crystal, symmetry, system, measured, theory, remark, result
WMo3Se8, P-6m2, "Ta substituting for Mo (site 2 of 2), 1 in 9", -, PBE+D3(BJ), doubtful, net spin moment of the cell 0.127 μB; largest spin moment on one atom 0.029 μB
gold(I) sulfate (Au2SO4), No. 70, "sheet, 2-layer slab", -, MACE-MPA-0+D3(BJ) (machine-learned potential), -, cleavage energy 0.24 J/m²
MnAu2, I4/mmm, "(001) surface, 4.3 Å film", -, DFT-PBE, doubtful: it includes the strain energy of another functional's geometry, surface energy 1.00 J/m²
MnFePdNi(110) slab, No. 25, thickness t = 6.4 Å, -, DFT (LDA), -, work function 4.86 eV
Sb2SeTe2, No. 160, "sheet, 3-layer slab", -, r2SCAN+rVV10, doubtful, electron affinity 5.40 eV
PdAuSn2(10-10) slab, No. 164, thickness t = 14.7 Å, -, DFT-PBE, -, density of states within about 0.2 eV of the Fermi level 0.432 states/eV per atom
NaLiY2Se4(010) slab, No. 12, thickness t = 8.1 Å, -, HSE06@PBE, -, electron affinity 2.48 eV
TiSiGe(001) slab, No. 13, thickness t = 6.0 Å, -, DFT-PBEsol, -, work function 4.70 eV
LaB2O4Br, No. 2, -, -, AM05, -, formation energy -2.69 eV per atom
SnSi7, No. 215, "substitutional P impurity at the Si site (P_Si) (next to 4 Si), 1 of 28 replaced", -, DFT-PBE, -, substitution energy 0.38 eV
molybdenum (Mo), No. 229, "(111)-oriented surface, thickness t = 8.2 Å", "Mo (Im-3m): mean surface energy = 1.96 J/m² (solid-vapor, at the melting point)", spline MEAM (force field), -, surface energy 3.22 J/m²
Pb5S2Se3, C2/m, "(110) surface, 4.1 Å film", -, DFT (LDA), -, electron affinity 4.01 eV
Ti3NbN4(100) slab, No. 139, thickness t = 4.3 Å, -, optB88-vdW, -, work function 3.11 eV
ScInN2(010) slab, No. 12, thickness t = 4.8 Å, -, WC, -, calculated band gap 0.00 eV
Cd2Hg3SeTe4, No. 44, -, -, DFT-PBEsol, -, bulk modulus 43 GPa
Ba2Cu2PSb, No. 187, "substitutional Te impurity at the Sb site (Te_Sb), 1 of 4 replaced", -, DFT-PBE, doubtful, density of states within about 0.4 eV of the Fermi level 0.290 states/eV per atom
alumotantite (aluminum tantalate), -, "substitutional W impurity at the Ta site (W_Ta), 1 of 8 replaced", -, DFT-r2SCAN, -, net spin moment of the cell 1 μB
TaNbVC2N, No. 6, -, -, DFT-PBEsol, -, density of states within about 0.4 eV of the Fermi level 0.482 states/eV per atom; energy of mixing from TaNbVN3 and TaNbVC3 in the P-6 structure 0.914 meV/atom
beta-cesium chloride(001) slab, -, thickness t = 13.8 Å, -, WC, doubtful: it includes the strain energy of another functional's geometry, surface energy 0.09 J/m²
Pb5SnS3Se3, P1, "P substituting for S (next to 5 Pb and 1 Sn), 1 in 6", -, DFT-PBE, doubtful: it includes the strain energy of another functional's geometry, substitution energy 1.65 eV
Pd2Au3Ag(100) slab, No. 12, thickness t = 9.3 Å, -, DFT-PBEsol, -, surface energy 1.22 J/m²
HfSnO4, No. 65, "neutral vacant Sn site (Va_Sn), 24-atom host supercell", -, DFT-PBEsol, -, mean outward shift of the defect site's first shell of neighbours 0.186 Å; largest shift of a host atom 0.498 Å
Ge3Si3N8, No. 174, "neutral vacant N site (Va_N) (next to 2 Ge and 1 Si), 28-atom host supercell", -, DFT-PBEsol, doubtful, net spin moment of the cell 0.333 μB; largest spin moment on one atom 0.031 μB
lead selenide (PbSe), No. 63, "sheet, 4-layer slab", PbSe (Fm-3m): electron affinity = 4.2 eV, DFT (LDA), -, electron affinity 3.84 eV